Simulation summary

Calculations on KLiTcF6 (P-31c, No. 163) with r2SCAN shifted to the HSE06 gap yield a refractive index extrapolated to infinite wavelength of 1.47, a clamped-ion dielectric permittivity ε(∞) of 2.17, a 589 nm refractive index of 1.49, an optical anisotropy Δn in the long-wavelength limit of 0.014, an optical anisotropy Δn (589 nm) of 0.014 and a reciprocal dispersive power of 60.
With r2SCAN+rVV10 shifted to the HSE06 gap, we obtain for BiInS3 (Pnma, No. 62) a refractive index extrapolated to infinite wavelength of 2.96, a clamped-ion dielectric permittivity ε(∞) of 8.79, a 589 nm refractive index of 3.31, an optical anisotropy Δn in the long-wavelength limit of 0.182, an optical anisotropy Δn (589 nm) of 0.251 and a direct absorption onset at α = 1 μm⁻¹ of 2.52 eV.
With r2SCAN+U shifted to the HSE06 gap, we obtain for LiCeSnBr6 (P-31c) a refractive index extrapolated to infinite wavelength of 1.94, a clamped-ion dielectric permittivity ε(∞) of 3.75, a 589 nm refractive index of 1.99, an optical anisotropy Δn in the long-wavelength limit of 0.014, an optical anisotropy Δn (589 nm) of 0.013 and a reciprocal dispersive power of 23.
With r2SCAN shifted to the HSE06 gap, we obtain for Ag2Hg7P8Br6 (C2/m) a refractive index extrapolated to infinite wavelength of 2.80, a clamped-ion dielectric permittivity ε(∞) of 7.84, a 589 nm refractive index of 2.97, an optical anisotropy Δn in the long-wavelength limit of 0.202, an optical anisotropy Δn (589 nm) of 0.307 and a direct absorption onset at α = 1 μm⁻¹ of 1.79 eV.